{"compound": "bare W(110)", "system": "surface W atom (bonded to 10 W, and to Mg of the adsorbate; 0.1 Å below the adsorbate-free surface's top heavy atom; one of 2 alike) beside intact adsorbed MgCp2, coverage 0.88 per nm²", "method": "r2SCAN ΔSCF on r2SCAN+rVV10 geometries", "remark": "its lab check passed, but had no case like this; partly dissociated, with a bond stretched by over 18%", "binding energy of the W 4f7/2 photoemission line (zero at the Fermi level, calibrated using one measured line) [eV]": 30.86, "W 4f7/2 relative binding energy (substrate line set to zero) [eV]": -0.53, "W 4f7/2 BE shift from the substrate line (initial-state part only) [eV]": -0.37, "final-state contribution to the W 4f7/2 core-level shift relative to the substrate peak [eV]": -0.16}